First-principles data

r2SCAN with HSE06 band edges predicts that Pd2As on Si(111) (remark: this method failed its lab check) has an n-type barrier height of 0.63 eV and a p-type barrier height of 0.49 eV. r2SCAN+rVV10 gives Nb(110) on TiAl-terminated antiperovskite-type Ti3AlN(111) an interfacial cleavage energy of 4.58 J/m2, a metal–substrate work of adhesion W_a (not exceeding 2σ_metal) of 4.58 J/m2, a Young's contact angle of 32 degrees and an equilibrium interface separation d_eq of 2.30 Å. r2SCAN with HSE06 band edges gives PtSb in contact with β-Ga2O3(100) (remark: this method failed its lab check) an n-type barrier height of 1.22 eV and a p-type barrier height of 2.96 eV. r²SCAN predicts that Pd2As on ZnO(000-1) has an energy per unit interface area of 1.23 J/m2. r2SCAN+rVV10 gives ZrC(100) deposited on GaSb(110) (remark: this method failed a lab check: work of separation) a work of separation (WoS) of 0.95 J/m2. r2SCAN+rVV10 with HSE06 band edges gives cubic LaAlO3(110)/RbSmO2(10-14) (remark: 4f levels left out) a band offset VBM(LaAlO3) − VBM(RbSmO2) of -0.55 eV and a band offset CBM(LaAlO3) − CBM(RbSmO2) of -0.57 eV. r²SCAN predicts that MoRh3 in contact with 4H-SiC(0001) has an energy per unit interface area of 0.22 J/m2. HSE06 predicts that substitutional Zn on the Ga site at the As-terminated Al(001)/GaAs(001) interface (sheet concentration of 1.56×10¹⁴ atoms/cm²) (remark: an idealized interface; the same calculation in r2SCAN failed its lab check on Si and Ge) has a site energy when replacing gallium in the interior of GaAs, with the main interface site taken as zero of 0.54 eV, an energy to move the impurity from the main interface site to the Ga site in the fourth atomic layer of GaAs of 0.23 eV and an E(Ga site, 2nd GaAs atomic layer) − E(main interface site) of 0.00 eV.